CsCaBrCl2 (space group P4/mmm) was studied in DFT-LDA (remark: doubtful: the cell and its end members may not have kept one structure), where its energy of mixing from CsCaBr3 and CsCaCl3 in the Pm-3m structure equals 4.239 meV/atom.